Calculated properties

crystal & space group & system & theory & result \\
\hline
Ba$_3$O$_9$Ti$_2$Zr & Cmmm, orthorhombic & uniaxial strain ε = -0.8% along [100] & DFT-PBE & longest distance from O to its first shell of neighbours 2.120 Å; mean transverse strain 0.187 % \\
GeO$_8$Si$_3$ & C2, monoclinic & -2.4% (001) biaxial strain & DFT (r2SCAN) & longest distance from O to its first shell of neighbours 1.739 Å \\
CdO$_6$PbS$_2$ & Pm, monoclinic & +0.75% (001) biaxial strain & DFT-PBEsol & longest distance from O to its first shell of neighbours 1.555 Å; strain normal to the (001) plane -0.542 % \\
IrO$_5$W & Amm2, orthorhombic & +1.6% (001) biaxial strain & DFT (r2SCAN) & longest distance from O to its first shell of neighbours 2.084 Å; strain normal to the (001) plane -0.592 % \\
NbO$_4$Ta & Pmmm, orthorhombic & at 9 gigapascals & DFT (r2SCAN) & longest distance from O to its first shell of neighbours 2.076 Å; change in volume -3.122 % \\
CdZn5O6 & Cm & -1.2% biaxial strain in the (100) plane & DFT (LDA) & longest distance from O to its first shell of neighbours 2.135 Å; strain normal to the (100) plane 1.171 % \\
MgO$_2$Sn & Imma, orthorhombic & +1% (001) biaxial strain & rev-vdW-DF2 & longest distance from O to its first shell of neighbours 2.240 Å; strain normal to the (001) plane -1.352 % \\
clinopyroxene MgGeO3 & C2/c & - & DFT-PBE & longest distance from O to its first shell of neighbours 1.834 Å \\
Cu$_7$InO$_4$ & C2/m, monoclinic & +2.4% (001) biaxial strain & DFT-PBE & longest distance from O to its first shell of neighbours 1.896 Å \\
HfO$_6$Sn$_2$Ti & Amm2, orthorhombic & - & DFT-PBEsol & longest distance from O to its first shell of neighbours 2.196 Å \\
novgorodovaite (CaCH$_2$O$_3$Cl) & - & +2% (001) biaxial strain & DFT-PBEsol & longest distance from O to its first shell of neighbours 1.267 Å; strain normal to the (001) plane -1.448 % \\
thortveitite-type As$_2$Mg$_2$O$_7$ & - & +3% (010) biaxial strain & DFT-PBE & longest distance from O to its first shell of neighbours 1.749 Å; strain normal to the (010) plane -2.669 % \\
AlO$_4$Ta & Cmc2$_1$, orthorhombic & uniaxial strain ε = -1.5% along [001] & DFT-PBE & longest distance from O to its first shell of neighbours 2.013 Å; mean transverse strain 0.327 % \\
GeO$_4$Si & P2$_1$/c, monoclinic & uniaxial strain ε = +1% along [100] & DFT-PBE & longest distance from O to its first shell of neighbours 1.919 Å; mean transverse strain -0.253 % \\
MoO$_5$Zr & Pm, monoclinic & -2% (010) biaxial strain & DFT-PBEsol & longest distance from O to its first shell of neighbours 2.104 Å; strain normal to the (010) plane 0.272 % \\
O$_5$Ta$_2$ & Pmmn, orthorhombic & +1% (100) biaxial strain & DFT-PBEsol & longest distance from O to its first shell of neighbours 2.216 Å; strain normal to the (100) plane -0.729 % \\